DFT results

Within r²SCAN+rVV10, a Mo atom (in F5Mo; bonded to 5 F, and to O of the surface) of the adsorbed product of the step O-H* + MoF6 → O-MoF5* + HF on α-Al2O3 (0001) (hydroxylated, bridging OH: 15.3 nm⁻²) (adsorbate coverage of 0.73 per nm²) (remark: the product may have lower forms) is found to have a length of the shortest molybdenum–fluorine bond of 1.84 angstrom, a maximum Mo–F bond length of 1.89 angstrom, a length of the Mo-O bond to the substrate of 1.76 angstrom and a vertical distance above the highest heavy atom of the adsorbate-free surface of 2.4 angstrom.